RPBE run on Mn substituting for Ni at the Σ5 (310)[001] symmetric tilt grain boundary in NiAl with the CsCl structure, 1 solute atom per 0.78 nm² (remark: not checked against measurements) finished: Rice-Wang change in the work of separation per solute atom (negative if embrittling) (solute left where the cleavage finds it) = 0.36 eV
r2SCAN+rVV10 run on clean Si(111)-2×2 with adatoms, band of the symmetric Si-H stretch of SiH3 bonded to Si (2 modes per cell) at the reacting site after the step Si2H6(g) → SiH3* + SiH3* (at an adatom and the nearest rest atom (bare Si and bare Si)), 1.5 nm² cell (remark: the product may have lower forms) finished: harmonic wavenumber of the band's lowest mode = 2188 cm-1, harmonic wavenumber of the band's highest mode = 2199 cm-1
r2SCAN run on ZrO2 in the polar orthorhombic Pca2_1 structure with Al replacing 3.12% and Gd replacing 3.12% of the cations, charge-balanced by vacancies on 1.56% of the O sites, stress-free, one SQS (Zr30AlGdO63), homogeneous switching, polar layers become spacers and spacers become polar (remark: the same calculation in r2SCAN+rVV10 missed its lab check; real films switch at far lower fields) finished: intrinsic coercive field from the path's steepest slope (forward) = 6.9 MV/cm, intrinsic coercive field from the path's steepest slope (backward) = 4.4 MV/cm
r2SCAN+rVV10 run on OH-terminated amorphous Ta2O5 (4.7 OH nm⁻²), reaction SiMe2(NMe2)2 → SiC6H18N2(H)* (in which the surface's O-H bond parts, with what it took from the surface in brackets; SiMe2(NMe2)2 = bis(dimethylamino)dimethylsilane), in-plane cell area 1.27 nm² (remark: one patch of a glass that a learned potential made; the slab has a lower form) finished: length of the new N-H bond in the product = 1.05 Å
HSE06//r2SCAN+rVV10 run on 4H-SiC(0001), with one OH on each top Si atom, after replacing 1.0 OH per nm² by Cl, removal of one surface atom as SiCl(g), 0.98 nm² cell (remark: not checked against measurements; an upper bound; on the hexagonally stacked one of this polytype's two terraces; the starting surface has a lower form) finished: removal energy (at the easiest site found, with any ligands taken from the surface) = 9.10 eV
r2SCAN+rVV10 run on restructured clean β-Si3N4(0001) after N-to-Cl exchange of 4.0 N nm⁻² at 3 Cl per N removed, removal of one surface atom as SiCl4(g), 1.50 nm² slab cell (remark: not checked against measurements; a rebuilt layer, which a real surface needn't reach; an upper bound) finished: removal energy (at the easiest site found, with any ligands taken from the surface) = 2.75 eV
ωB97M(2)//PBE0-D3(BJ) run on gas-phase reaction Zr(nPr)Cl3 → ZrHCl3 + propene (remark: not checked against measurements; the saddle lies below the separated products) finished: activation enthalpy at 298 K (one step) = 108.9 kJ/mol
ωB97M-V/SMD//B3LYP-D4 run on HF-induced Si–C bond scission in Si(CH3)2(OH)–CH3 (low-k OSG cluster model) in water, microsolvated by 3 extra waters, 1 mol/L etchant, direct reaction without forming an adduct, not the most favorable path found (remark: this method missed its lab check) finished: Gibbs energy barrier at 25 °C (largest rise from the reactants or any minimum reached first) = 175.5 kJ/mol